First-principles data

Formula, Space group, Case, Theory, Remark, Result, expt.
Janus SnSSe, -, "two-dimensional structure, 3 layers", HSE06@PBE, doubtful, ionization potential 6.9 eV, -
Mg3ZrTa2Zn3Sn3, P-1, -, r2SCAN, -, density of states within about 0.4 eV of the Fermi level 0.477 states/eV per atom; shear modulus (Hill average) 54.66 GPa; Young's modulus (Hill average) 138.2 GPa; highest zone-centre vibration of the computed cell 319.8 cm⁻¹; energy of mixing from MgZrZnSn and MgTaZnSn in the Pmmm structure 2.226 meV/atom; Poisson's ratio (Hill average) 0.264, -
Au5Sn intermetallic, R32, "(10-10) slab, 8.8 Å film", HSE06, -, density of states within about 0.2 eV of the Fermi level 0.234 states/eV per atom, -
chalcopyrite CuAlS2, I-42d, "Sb replacing S (Sb_S), 1 in 16", r2SCAN, -, lattice constant a 5.338 Å; lattice constant c 10.59 Å; mean distance from the doped site to its 4 nearest neighbours 2.534 Å; change in volume per atom 2.865 %, -
strontium aluminum oxide (SrAl4O7), C2/c, "P replacing Al (P_Al) (site 2 of 2), 1 in 16", r2SCAN, -, substitution energy 5.3 eV, -
MnCu2Ga intermetallic, Fm-3m, -, PBEsol, -, elastic constant C11 148.0 GPa; elastic constant C12 142.2 GPa; elastic constant C44 105.0 GPa; Poisson's ratio (Hill average) 0.386, -
AuCu4In intermetallic, F-43m, -, vdW-DF3-opt1, -, density of states within about 0.4 eV of the Fermi level 0.330 states/eV per atom, -
Y2TaPt4Ge3, C222, "Bi substituting for Ge (5-fold site), 1 in 9", PBEsol, -, substitution energy 1.7 eV, -
NbCo7 intermetallic, Fm-3m, -, GAM, -, density of states within about 0.4 eV of the Fermi level 1.075 states/eV per atom; spin polarisation near the Fermi level -77.24 %; largest spin moment on one atom 2.037 μB, -
silver cadmium indium sulfide (AgCd2InS4), Cm, "Sb replacing Cd (Sb_Cd) (site 2 of 2), 1 in 8", r2SCAN, -, lattice constant a 14.99 Å; lattice constant b 4.110 Å; lattice constant c 7.186 Å; mean distance from the doped site to its 4 nearest neighbours 2.680 Å; change in volume per atom 0.290 %, -
scandium sulfide (Sc2S3), Fddd, "Cu replacing Sc (Cu_Sc) (site 2 of 2), 1 in 16", PBEsol+DMFT, -, largest lasting moment of a d shell in the paramagnet 0.020 μB; largest instantaneous moment of a d shell 0.225 μB, -
Pb4Se3Te, Fmmm, -, vdW-DF-cx, doubtful: it includes the strain energy of another functional's geometry, energy of formation -0.6 eV per atom, -
MgCd2ZnO4, C2/m, "neutral Cd-on-Zn antisite, 32-atom cell", DD-r2SCANH+SOC, -, calculated widest gap near the Fermi level 2.815 eV; calculated gap between filled and empty levels 2.815 eV, -
UPd2Ge2, I4/mmm, "(100) surface, 4.1 Å film", r2SCAN, not the ground state, work function 4.4 eV, -
Zr2AgAl2, P4/mbm, "(100) surface, 6.6 Å film", HSE06, -, density of states within about 0.2 eV of the Fermi level 0.819 states/eV per atom, -
MoNiAu2 intermetallic, P4mm, "neutral Mo antisite on the Ni site (Mo_Ni), 32-atom cell", r2SCAN, -, mean outward shift of the defect site's first shell of neighbours 0.029 Å; largest shift of a host atom 0.095 Å, -
HfNiSi2, P4/nmm, -, HISS, -, density of states within about 0.4 eV of the Fermi level 0.391 states/eV per atom, -
cadmium mercury zinc telluride (CdHgZn2Te4), Cm, -, r2SCAN+SOC, -, calculated widest gap near the Fermi level 0.603 eV; calculated gap between filled and empty levels 0.603 eV, -
SrRuGa intermetallic, -, "(101)-cut slab, about 8 Å thick (on the ordered crystal's own axes)", HISS, -, calculated band gap 0.0 eV, -
Cd2Sn2PAs3, C2, -, B3LYP, -, calculated widest gap near the Fermi level 0.478 eV; calculated gap between filled and empty levels 0.478 eV, -
Fe2Ga2S5, P-3m1, "sheet, 1 layer", r2SCAN, not the ground state, largest spin moment on one atom 3.565 μB, -
Ba3Sc2Bi4 intermetallic, C2/m, -, PBEsol, -, energy of formation -0.8 eV per atom, -
geikielite (MgTiO3), R-3, "Au substituting for Ti, 1 in 14", HSE06, -, calculated widest gap near the Fermi level 1.898 eV; calculated gap between filled and empty levels 1.065 eV; net spin moment of the cell 1 μB; largest spin moment on one atom 0.388 μB, undoped MgTiO3 (R-3): band gap = 3.7 eV (298 K)
monoclinic CoGeO3 (001) surface, -, 4.9 Å film, PBEsol, -, electron affinity 5.0 eV, -
strontium platinum aluminum silicide (SrPtAl2Si), I4mm, "(100) slab, 10.5 Å film", PBEsol, -, surface energy 1.2 J/m², -
In2Al4As3Sb3, P3m1, "neutral Al antisite on the Sb site (Al_Sb) (site 2 of 3), 48-atom cell", LDA, doubtful, net spin moment of the cell 0.198 μB; largest spin moment on one atom 0.010 μB, -
magnesium lanthanum copper phosphide (MgLaCuP2), P3m1, "(11-20) slab, 8.2 Å film", r2SCAN, -, ionization potential 3.7 eV, -
barium phosphide (BaP3), C2/m, -, HSE06, -, calculated band gap 1.2 eV, -
CaIr2In7 intermetallic, I4/mmm, -, vdW-DF3-opt2, -, density of states within about 0.4 eV of the Fermi level 0.509 states/eV per atom, -
indium iron cobalt nitride (InFe2Co9N3), P-3m1, -, PBEsol, -, net moment 1.1 μB per atom, -
Pd3In, P63/mmc, -, WC, -, density of states within about 0.2 eV of the Fermi level 0.831 states/eV per atom, -
titanium manganese antimonide (TiMnSb), Pnma, "(100) slab, 13.4 Å film", r2SCAN+rVV10, doubtful, net moment 0.8 μB per atom, -